Simulation summary

Q: What does r2SCAN meta-GGA give for a vacancy of Ge next to interstitial F in diamond-cubic Ge (space group Fd-3m) (at the measured lattice, charge -3, atom: Ge with 4 Ge at 2.47 to 3.07 Å and 1 F at 2.67 Å, 2.0 Å from the defect)?
A: The Bader charge of Ge (ground state) is 0.15 e and the change in the Bader charge of Ge (from the perfect crystal) is 0.15 e.